fluorinated anatase TiO2(101) slab with F densities of 5.2 nm⁻² (terminal) and 5.2 nm⁻² (bridging), surface Ti atom (bonded to 2 F and 4 O, and to N of the adsorbate; 1.3 Å below the adsorbate-free surface's top heavy atom) beside intact adsorbed pyridine, coverage 0.86 per nm² by r2SCAN on r2SCAN+rVV10 geometries (remark: less sure, as electrons probably drifted into a level that the hole pulls down) => Bader charge of Ti (with the core hole, counting its charge) 2.13 e
m-hafnium dioxide, Ti_Hf-N_i complex, charge -1, on the O site with 3 Hf at 2.04 to 2.14 Å, atom: Ti with 7 O at 1.94 to 2.50 Å and 1 N at 1.98 Å, part of the defect by r2SCAN => Bader charge of Ti (ground state) 2.23 e
monoclinic zirconium oxide, N_O-Ti_Zr complex, charge -1, on the O site with 4 Zr at 2.15 to 2.27 Å, atom: Ti with 1 N at 1.94 Å and 6 O at 1.96 to 2.39 Å, part of the defect by r2SCAN => Bader charge of Ti (ground state) 2.25 e
m-phase HfO2(010) film between TiN(001) contacts with 7.5 added oxygen atoms per square nanometer, Ti atom (bonded to 5 N at 2.08 to 2.17 Å and 1 O at 2.09 Å; bonded to the added O; 4.4 Å into the electrode from the electrode's other outer plane) at interstitial O (2.4 Å into the electrode from the electrode's outer plane) in a stack by r2SCAN (remark: one small model of the interface; includes a wider rearrangement of the stack) => Bader charge of Ti (ground state) 1.87 e